DFT results

Within r2SCAN meta-GGA, the (1-13) triclinic Li4TeO5 surface in P-1 (terminated by Li4TeO5 over Li4TeO5) is found to have a filled surface-state level above Ev of 1.65 eV, an energy of the lowest unoccupied surface state below the CBM of 0.88 eV and an isotropic part of the surface stress tensor (positive for tension) of 1.5 N/m. The (1-10) surface of LaBN2 in P-1 (ending in half a plane of N over B) was studied in r2SCAN meta-GGA, where its filled surface-state level above Ev equals 0.43 eV, its energy of the lowest unoccupied surface state below the CBM equals 0.51 eV and its isotropic part of the surface stress tensor (positive for tension) equals -0.1 N/m. the (101) tetragonal Rb2HgSnTe4 surface in I-42m (terminated by a half-occupied layer of RbSn over Te) was studied in r2SCAN+rVV10, where its filled surface-state level above Ev equals 0.27 eV and its isotropic part of the surface stress tensor (positive for tension) equals 0.3 N/m. the (0001) rhombohedral In6TeO12 surface in R-3 (terminated by 3 O over 3 O and 3 In) was studied in r2SCAN meta-GGA, where its filled surface-state level above Ev equals 0.23 eV and its isotropic part of the surface stress tensor (positive for tension) equals 3.5 N/m. the (10-10) hexagonal Al5C3N surface in P6_3mc (terminated by Al3CN over Al4C4) was studied in r2SCAN meta-GGA, where its filled surface-state level above Ev equals 0.11 eV and its isotropic part of the surface stress tensor (positive for tension) equals 0.4 N/m. Within r2SCAN meta-GGA, the (110) tetragonal ScSnTaO6 surface in P4_2nm (terminated by 3 O over Sc2Sn2Ta2O6) is found to have a filled surface-state level above Ev of 0.52 eV, an energy of the lowest unoccupied surface state below the CBM of 0.13 eV and an isotropic part of the surface stress tensor (positive for tension) of 0.6 N/m. Within r2SCAN+rVV10, the (102) tetragonal BaCdSbF surface in P4/nmm (terminated by CdF over Sb) is found to have a filled surface-state level above Ev of 0.21 eV and an isotropic part of the surface stress tensor (positive for tension) of 0.5 N/m. The (010) surface of Li2MnSiO4 in Pmn21 (ending in Li2O2 over MnSiO) was studied in r2SCAN+U, where its filled surface-state level above Ev equals 0.27 eV and its isotropic part of the surface stress tensor (positive for tension) equals -0.2 N/m. Within r2SCAN+U, the (110) surface of MgFe2O4 in Imma (ending in half a plane of Fe over MgFeO4) is found to have a filled surface-state level above Ev of 0.23 eV, an energy of the lowest unoccupied surface state below the CBM of 0.72 eV and an isotropic part of the surface stress tensor (positive for tension) of 0.7 N/m. Within r2SCAN+U, the (001) monoclinic Ni2Si(P2O7)2 surface in C2/c (terminated by O over O and P) is found to have a filled surface-state level above Ev of 1.64 eV and an isotropic part of the surface stress tensor (positive for tension) of -1.9 N/m. Within r2SCAN meta-GGA, the (0001) trigonal BaAg2S2 surface in P-3m1 (terminated by Ag over S) is found to have a filled surface-state level above Ev of 0.21 eV and an isotropic part of the surface stress tensor (positive for tension) of 0.4 N/m. the (101) tetragonal SrCu2O4 surface in I4_1/a (terminated by a half-occupied layer of Cu over Sr) was studied in r2SCAN meta-GGA, where its filled surface-state level above Ev equals 0.65 eV and its isotropic part of the surface stress tensor (positive for tension) equals 0.6 N/m.